According to B2GP-PLYP-D3(BJ)//ωB97X-D3(BJ), gaseous MnOCl⁺ (sextet, rearranged, cation of: chlorooxomanganese) (remark: the quartet is spin-contaminated, so the true gap may differ much; a ground state's spin is unsure) has an electronic energy difference E(quartet) − E(sextet) of 0.58 eV. According to r2SCAN-D4//ωB97X-D3(BJ), gaseous RuI4⁻ (sextet, anion of: ruthenium tetraiodide) (remark: a ground state's spin is unsure) has an electronic energy difference E(quartet) − E(sextet) of 0.28 eV and an electronic energy of the S = 1/2 state with respect to the S = 5/2 state of 0.35 eV. According to B2GP-PLYP-D3(BJ)//ωB97X-D3(BJ), gaseous Mo(PF3)2⁺ (sextet, cation of: bis(trifluorophosphine)molybdenum) (remark: a ground state's spin is unsure) has an electronic energy difference E(quartet) − E(sextet) of 0.13 eV.